First-principles data

[HSE06] α-quartz SiO2 (P3221), P on O's site, charge +1, spin 1, about C1 symmetry, nucleus: P with 2 Si at 2.21 to 2.23 Å, part of the defect and with the most spin (remark: the ground state is unsure; the isotropic part lacks core polarization): ³¹P A-tensor principal component of least magnitude = 170 MHz, intermediate-magnitude principal value of the ³¹P hyperfine tensor = 574 MHz, largest-magnitude eigenvalue of A(³¹P) = 645 MHz
[r2SCAN+rVV10] a free-standing (110) film of 7 cation layers cut from polar orthorhombic (Pca21) ZrO2, polar axis c, bare (remark: not checked against measurements): average bond distance in metal layer 7 counting from the face with the higher vacuum energy = 2.075 angstrom
[r2SCAN] Cl impurity at the hcp Ru (10-11)[1-210] symmetric tilt GB, 1.52 solute atoms/nm² (remark: this method missed its lab check): E_seg at the most stable site (reference: most stable site in bulk Ru, negative = bound) = -0.69 eV
[ωB97M-V//ωB97X-D3(BJ)] gaseous Se(CF3)Cl, name: chloro(trifluoromethyl)selenium: selenium 4p content of the orbital containing the added electron in the relaxed negative ion = 57 %, chlorine 3p content of the orbital containing the added electron in the relaxed negative ion = 36 %, root-mean-square radius of the excess electron's orbital at the optimized anion geometry = 2.0 angstrom